Calculated properties

| formula | case | functional | remark | result |
|---|---|---|---|---|
| ZrCp(NMe2)3 adsorbed on fluorinated bixbyite Y2O3(111), with 3.1 bridging F per nm² | coverage 0.52 per nm², intact | HSE06-D3//r²SCAN+rVV10 | not checked against measurements | adsorption energy, defined as E(adsorbate/surface) − E(surface) − E(free adsorbate) -2.36 eV |
| RuF5 on CH3/Ru(0001) at a precoverage of 5.9 CH3/nm² | supercell area of 1.02 nm² | RPBE//rev-vdW-DF2 | the same calculation in rev-vdW-DF2 missed its lab check on clean surfaces | energy of adsorption (negative = exothermic) -2.30 eV; E_ads − E_ads(clean surface), positive if weaker 0.52 eV |
| CH3 adsorbed on Al-terminated RuAl(100) precovered with 11.2 CO per nm² | 1.07 nm² cell | RPBE//rev-vdW-DF2 | the same calculation in rev-vdW-DF2 missed its lab check on clean surfaces; the layer rearranges into a higher form than its reference, and a lower one may exist | energy of adsorption (negative = exothermic) 0.12 eV; E_ads − E_ads(clean surface), positive if weaker 2.16 eV |
| Ta(NMe2)5 adsorbed on α-cristobalite SiO2(101) with 4.9 F per nm² | adsorbed as the whole molecule, 0.61 per square nanometre | RPBE-D3//r²SCAN+rVV10 | not checked against measurements | adsorption energy, defined as E(adsorbate/surface) − E(surface) − E(free adsorbate) -0.60 eV |